PBEsol on r2SCAN geometries predicts that a Ti vacancy (in the electrode's outer plane; nearest its centre are N at 2.1 Å, N at 2.2 Å and N at 2.2 Å) in a stack of TiN(001)/m-HfO₂(010)/TiN(001) stack (remark: atoms' shifts narrowly missed their lab check; one small model of the interface; the stack has a lower, rebuilt form) has a defect-induced Ti 2p BE shift without final-state effects (mean of 2 atoms 3.1 Å from the defect center) of 0.01 eV, an initial-state shift in the 4f binding energy of one hafnium atom caused by the defect centered 3.3 Å away of -0.18 eV, a change in O 1s binding energy on introducing the defect (initial-state model, single atom, lower in value of 2 kinds of site 3.4 Å from the defect centre) of -0.16 eV and an initial-state O 1s core-electron binding energy shift (ΔCEBE) induced by the defect on one atom lying 3.4 Å from its centre, the higher in value of 2 classes at that radius of 0.04 eV.

PBEsol on r2SCAN geometries gives O on N's site (in the electrode's outer plane; nearest its centre are O at 0.0 Å, Ti at 2.1 Å and Ti at 2.2 Å) in a stack of amorphous Al2O3 between TiN(001) electrodes with 5.2 more O per nm² (remark: atoms' shifts narrowly missed their lab check; one small model of the interface; the stack has a lower, rebuilt form) an initial-state shift in the 2p binding energy of one titanium atom caused by the defect centered 2.1 Å away of 0.10 eV, a defect-induced Ti 2p BE shift without final-state effects (mean of 3 atoms 2.2 Å from the defect center) of 0.12 eV, an initial-state shift in the 2p binding energy of one titanium atom caused by the defect centered 2.3 Å away of 0.06 eV, a defect-induced N 1s BE shift without final-state effects (mean of 4 atoms 2.9 Å from the defect center) of 0.05 eV, an initial-state shift in the 1s binding energy of one oxygen atom caused by the defect centered 2.9 Å away of 0.04 eV and a defect-induced O 1s BE shift without final-state effects (mean of 2 atoms 3.0 Å from the defect center) of 0.08 eV.

PBEsol on r2SCAN geometries gives Al on Zr's site (3.4 Å into the monoclinic ZrO2(010) from the electrode's outer plane; nearest its centre are Al at 0.0 Å, O at 1.7 Å and O at 1.8 Å) in a stack of O-enriched TiN(001)/monoclinic ZrO₂(010)/TiN(001) heterostructure (O excess of 5.5 nm⁻²) (remark: atoms' shifts narrowly missed their lab check; one small model of the interface; includes a wider rearrangement of the stack; atoms move off their sites) an initial-state shift in the 2p binding energy of one titanium atom caused by the defect centered 3.1 Å away of -0.15 eV, an initial-state shift in the 3d binding energy of one zirconium atom caused by the defect centered 3.1 Å away of 0.18 eV, an initial-state shift in the 1s binding energy of one oxygen atom caused by the defect centered 3.2 Å away of 0.18 eV, an initial-state shift in the 3d binding energy of one zirconium atom caused by the defect centered 3.3 Å away of -0.10 eV, a change in O 1s binding energy on introducing the defect (initial-state model, single atom, lower in value of 2 kinds of site 3.3 Å from the defect centre) of -0.12 eV and an initial-state O 1s core-electron binding energy shift (ΔCEBE) induced by the defect on one atom lying 3.3 Å from its centre, the higher in value of 2 classes at that radius of 0.02 eV.